DFT results

| formula | space group | system | method | average Poisson strain [%] |
|---|---|---|---|---|
| Cd5MgSe4Te2 | P3m1 | +0.8% uniaxial strain along [11-20] | DFT-HSE06 | -0.272 |
| NbTe4 | P4/mcc | +0.75% uniaxial strain along [001] | DFT-r2SCAN | -0.128 |
| Zr3Pd2NiAl3 | P-62m | +1% uniaxial strain along [11-20] | DFT-r2SCAN | -0.336 |
| defect chalcopyrite MnGa2Se4 | - | +0.5% uniaxial strain along [001] | DFT-HSE06 | -0.193 |
| Ti4ZnRh | P4/nmm | +1.5% uniaxial strain along [110] | DFT-r2SCAN | -0.497 |
| Na3GaI4 | I4/mmm | -1.5% uniaxial strain along [110] | DFT-HSE06 | 0.257 |
| Nb5WCo4 | P4/mmm | +1.5% uniaxial strain along [001] | DFT-r2SCAN | -0.451 |
| In2AlGaSe6 | R3m | +0.75% uniaxial strain along [11-20] | r2SCAN+D3(BJ) | -0.216 |
| chalcopyrite ZnGeP2 | I-42d | +3% uniaxial strain along [110] | DFT-HSE06 | -0.687 |
| TaWMoN3 | R3 | +0.75% uniaxial strain along [0001] | DFT-r2SCAN | -0.195 |
| Zn4InAlO7 | P63/mmc | -2.4% uniaxial strain along [1-100] | DFT-r2SCAN | 0.820 |
| Ir3Co4 | R3m | -2% uniaxial strain along [1-100] | DFT-PBEsol | 0.511 |
| AlB2-type CrB2 | P6/mmm | -1% uniaxial strain along [0001] | DFT-PBEsol | 0.189 |
| In3AsSb2 | P-3m1 | +1.6% uniaxial strain along [0001] | DFT-r2SCAN | -0.515 |
| wurtzite CdS | - | -0.5% uniaxial strain along [1-100] | DFT-HSE06 | 0.176 |
| NbS2 | R-3m | +1.5% uniaxial strain along [1-100] | r2SCAN+D3(BJ) | -0.314 |
| Cd5Zn2Se2Te5 | R3m | +1.6% uniaxial strain along [0001] | DFT-r2SCAN | -0.472 |
| B11 TiAg | P4/nmm | +1.6% uniaxial strain along [110] | DFT-r2SCAN | -0.627 |
| HgIn4Sb4Se | R3m | -0.8% uniaxial strain along [11-20] | DFT-r2SCAN | 0.228 |
| InSiO3 | P-31m | -1% uniaxial strain along [1-100] | DFT-HSE06 | 0.310 |
| Ca2Ir3As4 | P4mm | -1.5% uniaxial strain along [001] | DFT-r2SCAN | 0.401 |
| Ti3Pt2NiSi3 | P3m1 | +1% uniaxial strain along [11-20] | DFT-r2SCAN | -0.282 |
| SrTlO6I | P312 | -2% uniaxial strain along [1-100] | DFT-HSE06 | 0.788 |
| Bi3Se4 | R-3m | +2% uniaxial strain along [0001] | r2SCAN+D3(BJ) | -0.404 |
| Ge2Sb2Se5 | P-3m1 | -0.5% uniaxial strain along [1-100] | rev-vdW-DF2 | 0.160 |
| Ni12AlSi3 | P4/mmm | +3% uniaxial strain along [001] | DFT-r2SCAN | -0.966 |
| Cd4HgZnTe6 | P3m1 | +2% uniaxial strain along [0001] | DFT-HSE06 | -0.534 |
| CoPdAu2In | P3m1 | +1% uniaxial strain along [0001] | DFT-r2SCAN | -0.388 |
| Hf3B2N | P-3m1 | +1.2% uniaxial strain along [0001] | DFT-r2SCAN | -0.292 |
| Y2Cu2In | P4/mbm | +2.4% uniaxial strain along [110] | DFT-r2SCAN | -0.778 |
| Zr2TiS4Se2 | P3m1 | +3% uniaxial strain along [11-20] | HSE06+D3 | -0.527 |
| ZrAl3-type Pd3In | I4/mmm | +0.5% uniaxial strain along [001] | DFT-r2SCAN | -0.216 |